Simulation summary

With HSE, we obtain for the fluorine-nitrogen pair (F_{O}–N_{O}) in HfZrO4 (Pc) (an ordered alloy, in its lowest form at each charge) (remark: not checked against measurements) a lowest principal value of the elastic dipole tensor for q = +2, E_F = E_VBM (positive = expansive) of 4.6 eV, a middle eigenvalue of the elastic dipole tensor, charge state +2, E_F at the valence band maximum (positive for lattice expansion) of 8.2 eV and a P_max(q = +2, E_F = E_VBM), largest eigenvalue of the elastic dipole tensor (positive = expansion) of 11.4 eV.
With HSE, we obtain for the carbon-vacancy pair (C_{Si}–V_{Si}) in diamond cubic Si (Fd-3m) (in its lowest form at each charge) a lowest principal value of the elastic dipole tensor for q = -1, E_F = E_VBM (positive = expansive) of -36.2 eV, a middle eigenvalue of the elastic dipole tensor, charge state -1, E_F at the valence band maximum (positive for lattice expansion) of -18.9 eV and a P_max(q = -1, E_F = E_VBM), largest eigenvalue of the elastic dipole tensor (positive = expansion) of -4.7 eV.
Calculations on the vacancy-hydrogen pair (V_{Be}–H_{i}) in wurtzite BeO (in its lowest form at each charge) with DD-r2SCAN (remark: not checked against measurements) yield an algebraically smallest eigenvalue of P_ij, the elastic dipole tensor, in the 0 charge state (positive if the crystal expands) of 2.5 eV, an intermediate eigenvalue of the elastic dipole tensor in charge state 0 (positive for lattice expansion) of 3.5 eV and an elastic dipole tensor, max. principal value (q = 0, > 0 for expansion) of 5.8 eV.
Calculations on Hf on Al's site in wurtzite AlN (P63mc) (in its lowest form at each charge) with r²SCAN (remark: not checked against measurements) yield an algebraically smallest eigenvalue of P_ij, the elastic dipole tensor, in the 0 charge state (positive if the crystal expands) of 11.5 eV, an intermediate eigenvalue of the elastic dipole tensor in charge state 0 (positive for lattice expansion) of 12.4 eV and an elastic dipole tensor, max. principal value (q = 0, > 0 for expansion) of 13.9 eV.
With r²SCAN, we obtain for the chlorine-lithium pair (Cl_{O}–Li_{Ga}) in monoclinic Ga2O3 (in its lowest form at each charge) (remark: not checked against measurements) a lowest principal value of the elastic dipole tensor for q = -1, E_F = E_VBM (positive = expansive) of 7.8 eV, a middle eigenvalue of the elastic dipole tensor, charge state -1, E_F at the valence band maximum (positive for lattice expansion) of 10.0 eV and a P_max(q = -1, E_F = E_VBM), largest eigenvalue of the elastic dipole tensor (positive = expansion) of 10.4 eV.
With r²SCAN, we obtain for manganese replacing hafnium in hafnon (HfSiO4) (in its lowest form at each charge) (remark: the supercell may bias an open shell's anisotropy; not checked against measurements) an algebraically smallest eigenvalue of P_ij, the elastic dipole tensor, in the 0 charge state (positive if the crystal expands) of -12.2 eV, an intermediate eigenvalue of the elastic dipole tensor in charge state 0 (positive for lattice expansion) of -10.8 eV and an elastic dipole tensor, max. principal value (q = 0, > 0 for expansion) of 0.4 eV.
Calculations on technetium replacing hafnium in m-HfO2 (in its lowest form at each charge) with HSE (remark: the supercell may bias an open shell's anisotropy; not checked against measurements) yield an algebraically smallest eigenvalue of P_ij, the elastic dipole tensor, in the 0 charge state (positive if the crystal expands) of -8.9 eV, an intermediate eigenvalue of the elastic dipole tensor in charge state 0 (positive for lattice expansion) of -1.8 eV and an elastic dipole tensor, max. principal value (q = 0, > 0 for expansion) of 2.6 eV.
With r²SCAN, we obtain for fluorine replacing oxygen in rutile SnO2 (P42/mnm) (in its lowest form at each charge) (remark: not checked against measurements) a lowest principal value of the elastic dipole tensor for q = +1, E_F = E_VBM (positive = expansive) of -4.9 eV, a middle eigenvalue of the elastic dipole tensor, charge state +1, E_F at the valence band maximum (positive for lattice expansion) of 2.3 eV and a P_max(q = +1, E_F = E_VBM), largest eigenvalue of the elastic dipole tensor (positive = expansion) of 5.9 eV.
Calculations on Pt on Ga's site in InGaZnO4 (P2/m) (with its cations ordered, in its lowest form at each charge) with r²SCAN (remark: not checked against measurements) yield a lowest principal value of the elastic dipole tensor for q = -1, E_F = E_VBM (positive = expansive) of 2.4 eV, a middle eigenvalue of the elastic dipole tensor, charge state -1, E_F at the valence band maximum (positive for lattice expansion) of 7.4 eV and a P_max(q = -1, E_F = E_VBM), largest eigenvalue of the elastic dipole tensor (positive = expansion) of 17.2 eV.
Calculations on phosphorus replacing nitrogen in β-Si3N4 (in its lowest form at each charge) with HSE (remark: not checked against measurements) yield an algebraically smallest eigenvalue of P_ij, the elastic dipole tensor, in the 0 charge state (positive if the crystal expands) of 5.8 eV, an intermediate eigenvalue of the elastic dipole tensor in charge state 0 (positive for lattice expansion) of 20.4 eV and an elastic dipole tensor, max. principal value (q = 0, > 0 for expansion) of 27.1 eV.
Calculations on the aluminum-vacancy pair (Al_{Zn}–V_{Zn}) in wurtzite ZnO (in its lowest form at each charge) with HSEsol (remark: not checked against measurements) yield a lowest principal value of the elastic dipole tensor for q = -1, E_F = E_VBM (positive = expansive) of -3.7 eV, a middle eigenvalue of the elastic dipole tensor, charge state -1, E_F at the valence band maximum (positive for lattice expansion) of -3.0 eV and a P_max(q = -1, E_F = E_VBM), largest eigenvalue of the elastic dipole tensor (positive = expansion) of -1.7 eV.
Calculations on the oxygen-vacancy pair (O_{F}–V_{Ca}) in cubic CaF2 (in its lowest form at each charge) with DD-r2SCAN (remark: the supercell may bias an open shell's anisotropy; not checked against measurements) yield a lowest principal value of the elastic dipole tensor for q = -2, E_F = E_VBM (positive = expansive) of 11.3 eV, a middle eigenvalue of the elastic dipole tensor, charge state -2, E_F at the valence band maximum (positive for lattice expansion) of 11.6 eV and a P_max(q = -2, E_F = E_VBM), largest eigenvalue of the elastic dipole tensor (positive = expansion) of 11.6 eV.
Calculations on Ge on Zr's site next to a vacancy of Zr in monoclinic ZrO2 (P21/c) (in the lowest form on its migration path) with HSE (remark: a rival form or path lies close; not checked against measurements) yield a lowest principal value of the elastic dipole tensor for q = -4, E_F = E_VBM (positive = expansive) of 1.2 eV, a middle eigenvalue of the elastic dipole tensor, charge state -4, E_F at the valence band maximum (positive for lattice expansion) of 12.4 eV and a P_max(q = -4, E_F = E_VBM), largest eigenvalue of the elastic dipole tensor (positive = expansion) of 22.6 eV.
With HSE, we obtain for the vacancy-vacancy pair (V_{O}–V_{O}) in cubic Sc2O3 (Ia-3) (in its lowest form at each charge) (remark: the supercell may bias an open shell's anisotropy; not checked against measurements) a lowest principal value of the elastic dipole tensor for q = -1, E_F = E_VBM (positive = expansive) of -0.4 eV, a middle eigenvalue of the elastic dipole tensor, charge state -1, E_F at the valence band maximum (positive for lattice expansion) of 1.4 eV and a P_max(q = -1, E_F = E_VBM), largest eigenvalue of the elastic dipole tensor (positive = expansion) of 4.2 eV.
With DD-r2SCAN, we obtain for the silicon-vacancy pair (Si_{C}–V_{C}) in C (Fd-3m) (in its lowest form at each charge) a lowest principal value of the elastic dipole tensor for q = -1, E_F = E_VBM (positive = expansive) of -22.3 eV, a middle eigenvalue of the elastic dipole tensor, charge state -1, E_F at the valence band maximum (positive for lattice expansion) of 21.6 eV and a P_max(q = -1, E_F = E_VBM), largest eigenvalue of the elastic dipole tensor (positive = expansion) of 27.5 eV.
With DD-r2SCAN, we obtain for zinc replacing silicon in zincblende SiGe (F-43m) (an ordered alloy, in its lowest form at each charge) (remark: not checked against measurements) a lowest principal value of the elastic dipole tensor for q = -1, E_F = E_VBM (positive = expansive) of -3.5 eV, a middle eigenvalue of the elastic dipole tensor, charge state -1, E_F at the valence band maximum (positive for lattice expansion) of 4.0 eV and a P_max(q = -1, E_F = E_VBM), largest eigenvalue of the elastic dipole tensor (positive = expansion) of 4.0 eV.
With HSE, we obtain for the nitrogen interstitial in rhombohedral LaAlO3 (in the lowest form on its migration path) (remark: rough, as the host's stress is far from linear; a rival form or path lies close; not checked against measurements) a lowest principal value of the elastic dipole tensor for q = -1, E_F = E_VBM (positive = expansive) of 8.2 eV, a middle eigenvalue of the elastic dipole tensor, charge state -1, E_F at the valence band maximum (positive for lattice expansion) of 17.9 eV and a P_max(q = -1, E_F = E_VBM), largest eigenvalue of the elastic dipole tensor (positive = expansion) of 32.6 eV.
With RPBE, we obtain for the zirconium-vacancy pair (Zr_{Ti}–V_{Ti}) in rocksalt TiN (Fm-3m) (in the lowest form on its migration path) (remark: not checked against measurements) a minimum principal component of the elastic dipole tensor (positive = expansive) of 3.6 eV, a middle principal value of the elastic dipole tensor P_ij (positive = expands the crystal) of 4.2 eV and a largest principal value of the elastic dipole tensor (positive for lattice expansion) of 5.4 eV.
With GGA-PBEsol, we obtain for the niobium-vacancy pair (Nb_{Ti}–V_{Ti}) in C54-TiSi2 (in the lowest form on its migration path) (remark: a rival form or path lies close; not checked against measurements) a minimum principal component of the elastic dipole tensor (positive = expansive) of -3.6 eV, a middle principal value of the elastic dipole tensor P_ij (positive = expands the crystal) of -0.8 eV and a largest principal value of the elastic dipole tensor (positive for lattice expansion) of -0.7 eV.
With r²SCAN, we obtain for interstitial N in zinc-blende GaAs (F-43m) (in the lowest form on its migration path) (remark: this method missed its lab check) an algebraically smallest eigenvalue of P_ij, the elastic dipole tensor, in the 0 charge state (positive if the crystal expands) of -3.0 eV, an intermediate eigenvalue of the elastic dipole tensor in charge state 0 (positive for lattice expansion) of 6.6 eV and an elastic dipole tensor, max. principal value (q = 0, > 0 for expansion) of 11.8 eV.
Calculations on the silicon-vacancy pair (Si_{Al}–V_{Al}) in θ-Al2O3 (in the lowest form on its migration path) with r²SCAN (remark: a rival form or path lies close; not checked against measurements) yield a lowest principal value of the elastic dipole tensor for q = -2, E_F = E_VBM (positive = expansive) of -19.2 eV, a middle eigenvalue of the elastic dipole tensor, charge state -2, E_F at the valence band maximum (positive for lattice expansion) of 0.9 eV and a P_max(q = -2, E_F = E_VBM), largest eigenvalue of the elastic dipole tensor (positive = expansion) of 5.8 eV.
Calculations on antimony replacing indium in bixbyite In2O3 (in its lowest form at each charge) with r²SCAN (remark: not checked against measurements) yield a lowest principal value of the elastic dipole tensor for q = +2, E_F = E_VBM (positive = expansive) of -2.3 eV, a middle eigenvalue of the elastic dipole tensor, charge state +2, E_F at the valence band maximum (positive for lattice expansion) of -2.3 eV and a P_max(q = +2, E_F = E_VBM), largest eigenvalue of the elastic dipole tensor (positive = expansion) of 2.2 eV.
With GGA-PBEsol, we obtain for the gallium-vacancy pair (Ga_{Si}–V_{Si}) in 4H-SiC (in the lowest form on its migration path) (remark: a rival form or path lies close; the pair may not be bound; the supercell may bias an open shell's anisotropy; not checked against measurements) a lowest principal value of the elastic dipole tensor for q = -1, E_F = E_VBM (positive = expansive) of -20.9 eV, a middle eigenvalue of the elastic dipole tensor, charge state -1, E_F at the valence band maximum (positive for lattice expansion) of -6.9 eV and a P_max(q = -1, E_F = E_VBM), largest eigenvalue of the elastic dipole tensor (positive = expansion) of 5.0 eV.
Calculations on a gallium-site vacancy in wurtzite GaN (P63mc) (in its lowest form at each charge) with r²SCAN (remark: the spin is unsure; not checked against measurements) yield an algebraically smallest eigenvalue of P_ij, the elastic dipole tensor, in the 0 charge state (positive if the crystal expands) of 3.1 eV, an intermediate eigenvalue of the elastic dipole tensor in charge state 0 (positive for lattice expansion) of 3.1 eV and an elastic dipole tensor, max. principal value (q = 0, > 0 for expansion) of 3.2 eV.